When PtNi2Nb2 (P4/mbm) is calculated with r2SCAN, the bulk resistivity times mean free path along the axis where the product is largest is 19.8 ×10⁻¹⁶ Ω m². When Al2Mn2YC (P4/mmm) is calculated with r2SCAN, the bulk resistivity times mean free path along the axis where the product is largest is 26.1 ×10⁻¹⁶ Ω m².